First-principles data

We ran DFT (PBE) on Mn2YO4 (C2/c) (remark: not the ground state) and found that its shortest Mn nearest-neighbor distance is 1.966 Å. We ran DFT-LDA on Mn2P2O7 (C2/m) (relaxed from C2) (remark: not the ground state) and found that its shortest Mn nearest-neighbor distance is 2.078 Å.